{"compound": "C", "space_group": "Fd-3m", "system": "W on C's site, charge 0, spin 1, about Td symmetry, nucleus: C with 4 C at 1.54 Å, 3.57 Å from the atom with the most spin, mean of 6 alike", "method": "PBEsol on HSE06 geometries", "isotropic ¹³C hyperfine coupling a [MHz]": -0.08, "axial ¹³C hyperfine coupling b (A∥ = a + 2b) [MHz]": 0.42, "net spin on the atom (in its Voronoi cell) [electrons]": 0.000}
{"compound": "zinc-blende SiC", "system": "Si-site Cu, 3C polytype, charge -2, spin 1/2, about C1 symmetry, nucleus: C with 4 Si at 1.87 to 1.91 Å, 4.76 Å from the atom with the most spin, the lower in isotropic coupling's size of 2 such", "method": "r2SCAN on HSE06 geometries", "remark": "in a test radical the isotropic part was over 25% off the all-electron value", "isotropic ¹³C hyperfine coupling a [MHz]": 10.7, "axial ¹³C hyperfine coupling b (A∥ = a + 2b) [MHz]": 1.96}